Calculated properties

* Sc3Rh4Ga (R-3m), Si substituting for Ga, 1 in 4: r2SCAN+rVV10 (remark: doubtful: it includes the strain energy of another functional's geometry) substitution energy 0.14 eV
* Ba4P2S (I4_1/amd, tetragonal), Se_P center, 1/8 substitution: WC (remark: doubtful: it includes the strain energy of another functional's geometry) substitution energy -1.36 eV